Ga substituting for Hf in HfSnSe4 (P-3m1) (1 in 4) was studied in LDA, where its calculated gap between the highest occupied and lowest unoccupied levels equals 0.000 eV.

Within TPSSh, Au substituting for Ru (site 1 of 2) in PtRu2NiGe4 (Pm) (12.5% Au) (remark: doubtful: the moment doesn't fit the electron count, so bands are partly filled on this k-mesh) is found to have a calculated gap between the highest occupied and lowest unoccupied levels of 0.000 eV, a total spin magnetic moment of the cell of 1.25 Bohr magnetons and a maximum local spin moment of 0.347 Bohr magnetons.

A Pd(Ge) center in alpha-cristobalite germanium dioxide (P41212) (substitution level 1/8) was studied in GGA-PBEsol, where its calculated gap between the highest occupied and lowest unoccupied levels equals 0.379 eV.

Bi8Se5Cl (R-3m) (long dopant–dopant distance) was studied in rVV10, where its calculated gap between the highest occupied and lowest unoccupied levels equals 0.000 eV.

A Zn(S) center in 2H-gallium(II) sulfide (Zn doping level: 25%) was studied in HSE06, where its calculated gap between the highest occupied and lowest unoccupied levels equals 0.000 eV.

A neutral Ti(Pt) center in Pt4Ti4GeSi3 (I-42m) (supercell of 24 atoms) was studied in DD-RSH-CAM, where its calculated gap between the highest occupied and lowest unoccupied levels equals 0.059 eV, its total spin magnetic moment of the cell equals 4 Bohr magnetons and its maximum local spin moment equals 1.178 Bohr magnetons.

Within HSE06, a neutral V(O) center (site 1 of 8) in Na2Te3Mo3O16 (C2) (supercell of 24 atoms) is found to have a calculated gap between the highest occupied and lowest unoccupied levels of 2.197 eV.

Within HSE06, a Sb(Bi) center (site 2 of 3) in Bi3Te2Se (P-3m1) (substitution level 1/18) is found to have a calculated gap between the highest occupied and lowest unoccupied levels of 0.000 eV.

A Se(P) center (site 1 of 3) in Al2B6N5P3 (P3m1) (Se doping level: 8.33%) was studied in GGA-PBEsol, where its calculated gap between the highest occupied and lowest unoccupied levels equals 0.000 eV.

Within rev-vdW-DF2, a neutral V(Se) center in Pb5SSe2Te2 (Immm) (supercell of 30 atoms) is found to have a calculated gap between the highest occupied and lowest unoccupied levels of 0.161 eV.

Within HSE06, a Bi(Te) center in Zn3MgSe3Te (P3m1) (substitution level 1/4) is found to have a calculated gap between the highest occupied and lowest unoccupied levels of 0.000 eV.

Within LDA, a neutral Ga-on-Sb antisite (site 3 of 6) in In3Ga5P2Sb6 (Pmm2) (32-atom cell) is found to have a calculated gap between the highest occupied and lowest unoccupied levels of 0.000 eV.